{"compound": "rhombohedral ordered InSe₀.₁₂₅S₀.₈₇₅", "space_group": "No. 160", "method": "MACE-MPA-0+D3(BJ) (machine-learned potential)", "formation energy [eV/atom]": -0.6}
{"compound": "BaSr4Ca8", "space_group": "C2/m", "method": "HSE06", "remark": "doubtful: it includes the strain energy of another functional's geometry", "formation energy [eV/atom]": 0.0}
{"compound": "triclinic BiSb₃Se₈", "space_group": "No. 1", "method": "MS-PBEl", "remark": "doubtful: it includes the strain energy of another functional's geometry", "formation energy [eV/atom]": -0.2}
{"compound": "rhombohedral TiMgN₂", "space_group": "No. 166", "method": "LDA", "remark": "doubtful: it includes the strain energy of another functional's geometry", "formation energy [eV/atom]": -1.7}
{"compound": "tetragonal SnMnTl₂Te₄", "space_group": "No. 121", "method": "MACE-MPA-0 (machine-learned potential)", "remark": "not the ground state", "formation energy [eV/atom]": -0.3}
{"compound": "LaHfSbO6", "space_group": "P312", "method": "r2SCAN", "formation energy [eV/atom]": -3.0}
{"compound": "KMgSbBr4Cl2", "space_group": "C2", "method": "OFR2", "formation energy [eV/atom]": -1.4}
{"compound": "cubic InAl₃Pt₄Ta₄", "space_group": "No. 215", "method": "r2SCAN+SOC", "formation energy [eV/atom]": -0.7}
{"compound": "tetragonal In₄Pd", "space_group": "No. 125", "method": "r2SCAN-L", "remark": "doubtful: it includes the strain energy of another functional's geometry", "formation energy [eV/atom]": -0.2}
{"compound": "Zr2AuC", "space_group": "Cmcm", "method": "r2SCAN", "formation energy [eV/atom]": -0.9}
{"compound": "orthorhombic IrY₃", "space_group": "No. 62", "method": "PET-OMAD-S (machine-learned potential)", "formation energy [eV/atom]": -0.5}
{"compound": "monoclinic Sn₄O₃Se₃Te₂", "space_group": "No. 6", "method": "rev-vdW-DF2", "formation energy [eV/atom]": -0.6}